Computed values

When the 8-cation-layer α-Ga2O3(01-12) slab (corundum, R-3c) in vacuum (Miller indices referred to a 5.0 × 5.0 × 13.4 Å cell, 3 H2O adsorbed per 27 Å² surface cell on each side) is calculated with LDA on r2SCAN+rVV10 geometries (remark: not checked against measurements), the energy relative to the bulk β (C2/m) phase and free H2O at 0 K is -263.9 meV per cation and the energy of the crystal that it was cut from relative to the bulk β (C2/m) phase is -6.1 meV per cation.